{"compound": "bixbyite indium oxide", "space_group": "Ia-3", "system": "vacancy-tungsten pair (V_In–W_In), charge +1, spin 1/2, on the In site with 6 O at a mean 2.18 Å and the In site with 6 O at a mean 2.19 Å, about C1 symmetry, nucleus: In with 6 O at 2.15 to 2.20 Å, 4.51 Å from the atom with the most spin", "method": "r²SCAN on HSE06 geometries", "remark": "this charge is never the stable one", "e²Qq/h of ¹¹⁵In [MHz]": 136, "atomic spin population (Voronoi partitioning) [electrons]": 0.000}
{"compound": "IGZO (InGaZnO4)", "space_group": "P2/m", "system": "gallium-site tungsten (W_Ga), Ga and Zn ordered in rows, charge +2, spin 1/2, about Cs symmetry, nucleus: In with 6 O at 2.15 to 2.32 Å, 3.73 Å from the atom with the most spin", "method": "HSE06", "remark": "sensitive to the k-mesh", "e²Qq/h of ¹¹⁵In [MHz]": 221, "EFG asymmetry parameter η": 0.49, "atomic spin population (Voronoi partitioning) [electrons]": 0.006, "atomic s spin population ρ_s (PAW sphere) [electrons]": 0.003, "p-orbital spin population in the atom's PAW sphere [electrons]": 0.003, "d-projected spin magnetization within the atom's PAW sphere [electrons]": 0.001}